According to SevenNet-l3i5 (machine-learned potential), IrCo5 in Amm2 has a modulus of rigidity (Hill average) of 83.92 GPa, a polycrystalline Young's modulus (Hill) of 220.4 GPa, a Hill-averaged Poisson ratio of 0.314, a polycrystalline longitudinal sound velocity of 5.164 km s⁻¹, a transverse wave speed c_T in a polycrystalline solid of 2.692 km s⁻¹ and a Debye temperature Θ_D from the average sound velocity of 395.7 K.

According to r²SCAN+rVV10, β′-MgAg (under 12 GPa pressure) has a calculated electronic band gap of 0.00 eV. As measured, MgAg (Pm-3m) at ambient pressure has a band gap of 0 eV (metallic, no gap).

According to SevenNet-0 (machine-learned potential), Ba2SrTi3O9 in Pmm2 has a formation energy from the elements of -3.15 eV/atom.

According to GGA-PBEsol, zircon-type LuVO4 in I41/amd (+4.5% uniaxial strain along [001]) has an average electron effective mass of 1.14 m_e.